| Formula | Symmetry | Theory | K$_{0}$ [GPa] |
|---|---|---|---|
| LaNi2GeAs | P4/nmm | DFT (r2SCAN) | 125 |
| In$_{2}$AlSb$_{3}$ | I$\bar{4}$m2 | r2SCAN+rVV10 | 50 |
| Y2Mo3O12 | Pba2 | DFT (r2SCAN) | 47 |
| ZrCr$_{2}$Al$_{20}$ | Fd$\bar{3}$m | DFT (r2SCAN) | 100 |